First-principles data

Compound	Case	Method	Remark	Result
amorphous 1:3:6 indium-gallium-zinc oxide	O atom (bonded to 1 In and 3 Zn; 3.42 Å from the defect) at an O vacancy (charge +2; the missing O was bonded to 1 Ga and 3 Zn; nearest metals Ga at 2.1 Å, Zn at 2.4 Å, Zn at 2.4 Å, Zn at 2.6 Å and Zn at 2.9 Å)	DFT-r2SCAN	such values missed their lab check; a learned potential made the glass; includes a lasting rearrangement of the glass	¹⁷O quadrupole coupling constant (C_Q) -0.98 MHz; ηQ 0.64
amorphous form of InGaZnO4	Zn atom (bonded to 4 O at 1.92 to 2.02 Å), defect-free, quenched sample 7	HSE06 on r²SCAN geometries	such values missed their lab check; a learned potential made the glass; the sign means little, as η is near 1	⁶⁷Zn quadrupole coupling constant (C_Q) -26.8 MHz
bilayer H-MoTe2 at 0° twist with one layer sliding from the AbA BcB to the AbA CaC configuration	under a vertical pressure of 8 GPa, sites lettered from the bottom, anions in capitals	DFT (LDA)	not checked against measurements	2D elastic coefficient C11 for an individual layer 96.5 N/m; 2D elastic coefficient C12 for an individual layer 20.2 N/m
a-Al2O3 slab with 7.2 surface OH per nm²	reaction O-H* + Ru(EtCp)2 → O-Ru(EtCp)* + EtCpH (Ru(EtCp)2 = bis(ethylcyclopentadienyl)ruthenium) at a full inhibitor layer of acetylacetone (enol) (bound by Hacac + OH* → C5H7O2* + H2O; 3.6 per nm²), less one molecule per cell,, 1.11 nm² cell, gas at 10 Pa	transition-state theory on optB88-vdW//r²SCAN+rVV10	not checked against measurements; an unconfirmed saddle; one patch of a glass that a learned potential made; the separated products may be too high; the slab has a lower form; with estimated vibrations	log10 of the site-normalised net rate (s⁻¹) at 150 °C, parallel reactions not considered -24.3; log10 of the site-normalised net rate (s⁻¹) at 250 °C, parallel reactions not considered -20.0; log10 of the site-normalised net rate (s⁻¹) at 350 °C, parallel reactions not considered -17.2